rev-vdW-DF2 gives SiBrI on (110)-oriented tetragonal MoSi2 with a mixed Mo/Si terminating layer (remark: some starts fell apart, so it may be short-lived) a minimum adsorbate–surface Br–Mo distance of 2.63 Å, a shortest adsorbate-surface Si-Si bond length of 2.36 Å, a minimum adsorbate–surface Si–Mo distance of 3.13 Å, a minimum adsorbate–surface I–Mo distance of 2.81 Å, a r(Br–Si) within the adsorbate of 2.61 Å and a r(Si–I) within the adsorbate of 2.86 Å.